r2SCAN+rVV10 with HSE06 band edges run on LaSbS2Br2 (P2_1/c), Zr_La defect, 4e site (0.38, 0.62, 0.26) finished: charge-state transition level (+1/0) referenced to the VBM = 2.13 eV, charge-state transition level (+1/0) under the CBM = 0.86 eV, charge-state transition level (0/-1) referenced to the VBM = 2.53 eV, charge-state transition level (0/-1) under the CBM = 0.46 eV